DFT results

| Formula | Symmetry | Functional | Energy of formation [eV/atom] |
|---|---|---|---|
| NpO<sub>12</sub>Pt<sub>3</sub>Rb<sub>2</sub> | R-3m, no. 166 | r2SCAN | -1.30 |